r²SCAN+U predicts that Cs2UO4 (I4/mmm) has a volume of 20.8 Å³ per atom. r²SCAN predicts that GaCo2Ca2C (#71) has a density of 4.40 g/cm³, a cohesive energy of 4.20 eV/atom and a states at Fermi level of 0.58 per eV per atom. r²SCAN gives TcNiBa2O6 (#225) a net moment of 0.30 μB per atom. r²SCAN gives PtLi (#221) a density of 13.43 g/cm³, an energy above competing phases of 132 meV/atom, a cohesive energy of 4.14 eV/atom and a states at Fermi level of 0.33 per eV per atom. GGA-PBE predicts that Ta2CoB2 (P4/mbm) has a density of 13.08 g/cm³, an energy above competing phases of 45 meV/atom, a cohesive energy of 7.42 eV/atom and a states at Fermi level of 0.41 per eV per atom. r²SCAN gives CoNiS4 (#10) a largest atomic moment of 1.37 μB, a magnetisation of 0.39 T, a size of the spin polarisation at Fermi level of 99 % and a lead of parallel spins over the best other order of 5 meV per magnetic atom. r²SCAN predicts that BP3N6 (#4) has a shear modulus of 142 GPa and a Young's modulus of 345 GPa. r²SCAN gives Li3B2Cl9 (#2) a net moment of 0.00 μB per atom. r²SCAN gives LaReO2N (Pnma) a volume of 12.6 Å³ per atom. r²SCAN gives SnGe8Si (#1) (spin-restricted) a volume of 23.6 Å³ per atom. r²SCAN+U gives V5Rb3O14 (#157) a calculated least direct gap of 2.53 eV. r²SCAN predicts that SnNa2SiS4 (#121) has a net moment of 0.00 μB per atom.